{"formula": "otherwise clean Si(001) surface in its 2×1 reconstruction under −1.5% in-plane strain", "case": "reaction BH2* → BH* + H* (decomposition of an adsorbed fragment; the group's H moves to a surface Si atom that is three or more bonds from its site, and its B atom bonds to a surface Si atom that is two bonds from its site) at the two atoms of one dimer (Si-BH2 and Si-H), slab model with a 2.29 nm² lateral cell", "xc": "r2SCAN+rVV10", "remark": "a state with two lone dangling bonds may have a lower, spin-polarized form; the initial surface has a lower form; the surface rearranged as it relaxed", "zero-point vibrational contribution to the energy of reaction [eV]": -0.01}
{"formula": "an isolated pair of neutral O and Mn atoms", "case": "lowest electronic state found, relative to the separate atoms", "xc": "scalar-relativistic MP2", "remark": "not checked against measurements", "energy relative to the separated atoms at R = 0.9 Å [eV]": 34.60, "energy relative to the separated atoms at R = 1 Å [eV]": 18.92, "energy relative to the separated atoms at R = 1.1 Å [eV]": 9.376, "energy relative to the separated atoms at R = 1.2 Å [eV]": 3.495, "energy relative to the separated atoms at R = 1.3 Å [eV]": -0.203, "energy relative to the separated atoms at R = 1.4 Å [eV]": -1.822}